Computed values

With r2SCAN, we obtain for a pair made of hydrogen at an interstitial site and an oxygen self-interstitial in monoclinic HfO2 (P21/c, No. 14) (most favourable atomic arrangement for each defect charge) (remark: the pair may not be bound; not checked against measurements) a relaxation volume of the defect with charge +2, electron chemical potential at the VBM of 8.3 Å³ and a trace of the relaxation volume tensor for q = +2, EF at the CBM of 10.1 Å³.